Within HSE06, the (11$\bar{2}$0) surface plane of rhombohedral Sr$_2$PdAl in R3m (4.4 Å film) is found to have a work function Φ of 2.8 eV.

Within HSE06, the (10$\bar{1}$0) surface plane of hexagonal Sr$_2$Ag$_3$In$_6$ in P$\bar{6}$2m (21.9 Å film) is found to have a work function Φ of 3.4 eV.